Q: What does hybrid DFT (HSE06) give for monoclinic ordered Cu2Cd0.5Zn0.5GeO4 (P2)?
A: The calculated E_gap is 1.88 eV.